Crystal, Symmetry, Functional, Average electron effective mass [m_e]
NiH₂I₂, C2/m, r2SCAN+U+rVV10, 3.30
Sr₂TmTaO₆, P2₁/c, r2SCAN, 0.92
CaMg₂MnS₄, I4/mmm, r2SCAN, 0.71
GeSbSe, C2/m, r2SCAN+rVV10, 0.42
Sr₂ZnTe₃, Pnma, r2SCAN+rVV10, 0.37
K2Pb(SO4)2, R-3m, r2SCAN, 1.20
LiTlSe₂, I4̄2d, r2SCAN+rVV10, 0.23
Sr₂CaI₆, C2/m, r2SCAN+rVV10, 0.64
CsTiI₃, C2/c, r2SCAN+U+rVV10, 5.70
C₁₀H₁₃AgO₂S₂, P1̄, r2SCAN+rVV10, 5.20
Pr(SO₄)Cl, P2₁/c, r2SCAN, 1.50
AlVCl6, C2/c, r2SCAN+U+rVV10, 17.00
Sn₂TeAt₂, R3̄m, r2SCAN+rVV10, 0.20
TlBaSCl, R3m, r2SCAN+rVV10, 0.43
AgCuInCl₆, C2, r2SCAN, 2.90
Rb3YU2Te6, C2/m, HSE06, 0.44